Calculated properties

When wurtzite AlAs [P6_3mc] is calculated with PBE+D3(BJ), the computed band gap is 1.70 eV. As measured, AlAs (sphalerite, F-43m) has a band gap of 2.23 eV (298 K).

When Cd5Ga3 [Pmmm] (+1% biaxial strain in the (010) plane) is calculated with vdW-DF-C09, the computed band gap is 0.00 eV.

When NaI [Fm-3m] (at 4 GPa) is calculated with PBE, the computed band gap is 4.32 eV. In experiments on NaI (Fm-3m) at ambient pressure, the band gap is 5.9 eV.

When Ti3MoCN [Imm2] is calculated with r2SCAN, the computed band gap is 0.00 eV.